First-principles data

In<sub>3</sub>GaAsPSb<sub>2</sub> [Cm] by DFT (r2SCAN) -> mean As–neighbor distance (4 nearest neighbors) 2.668 Å, mean P–neighbor distance (4 nearest neighbors) 2.560 Å
Al3GaN2AsP [Cm] by DFT (r2SCAN) -> mean As–neighbor distance (4 nearest neighbors) 2.343 Å, mean P–neighbor distance (4 nearest neighbors) 2.305 Å
In<sub>3</sub>P<sub>2</sub>As [Cm] by DFT (r2SCAN) -> mean As–neighbor distance (4 nearest neighbors) 2.620 Å
Ga<sub>4</sub>Al<sub>3</sub>N<sub>5</sub>As<sub>2</sub> [Cm] by DFT (r2SCAN) -> mean As–neighbor distance (4 nearest neighbors) 2.404 Å